Computed values

r2SCAN ΔSCF gives magnesium incorporated on the gallium sublattice neighboring tellurium incorporated on the phosphorus sublattice in zincblende GaP (space group F-43m) (charge 0, atom: Ga with 3 P at 2.33 to 2.34 Å and 1 Te at 2.61 Å, 2.6 Å from the defect) (remark: such values missed their lab check, which had only other elements; one k-point can split like atoms by about 0.3 eV) a core-level Ga 2p binding-energy shift (relative to the perfect crystal) of 0.24 eV, an initial-state part of the Ga 2p shift (relative to the perfect crystal) of 0.26 eV and a final-state (screening) part of the Ga 2p shift (relative to the perfect crystal) of -0.02 eV.
r2SCAN ΔSCF predicts that a Ga atom (with a share of the trapped electrons; neighbours O at 1.83, 1.92 and 1.98 Å; nearest metal Ga at 2.47 Å; 1.69 Å from the defect) at an O vacancy (charge 0; the missing O was bonded to 2 Ga; nearest metals Ga at 1.6 Å, Ga at 1.7 Å, Ga at 2.6 Å, In at 3.3 Å and In at 3.5 Å) in amorphous indium gallium oxide with an atomic In:Ga ratio of 1:2 (remark: not checked against measurements; a learned potential made the glass) has a core-level Ga 2p binding-energy shift (relative to its element's mean in the defect-free film) of -0.17 eV.
HSE06 ΔSCF on r2SCAN geometries predicts that tellurium incorporated on the oxygen sublattice in beta-Ga$_2$O$_3$ (space group C2/m) (charge +2, on the O site with 3 Ga at 1.84 to 1.94 Å, atom: Ga with 5 O at 1.91 to 2.15 Å and 1 Te at 2.53 Å, 2.5 Å from the defect) (remark: such values missed their lab check, which had only other elements) has a core-level Ga 2p binding-energy shift (relative to the same site in the perfect crystal) of 0.55 eV and a core-level Ga 2p binding-energy shift (relative to the mean over Ga's sites in the perfect crystal) of 0.50 eV.
r2SCAN ΔSCF predicts that a Ga atom (with a share of the trapped electrons; neighbours O at 1.86, 1.87 and 2.00 Å; nearest metal In at 2.68 Å; 2.76 Å from the defect) at interstitial H (charge -1; as a hydroxyl; nearest metals Zn at 2.6 Å, In at 2.8 Å, Ga at 2.8 Å, In at 2.8 Å and Zn at 2.9 Å) in amorphous In-Ga-Zn-O (In:Ga:Zn = 3:1:2) (remark: not checked against measurements; a learned potential made the glass; it may ionize in a larger cell; metals trap two of the electrons, and in HSE06 such forms are almost never as stable as charge +1; without the cell's charged background, about 0.2 eV higher per unit of positive charge) has a core-level Ga 2p binding-energy shift (relative to its element's mean in the defect-free film) of -0.87 eV.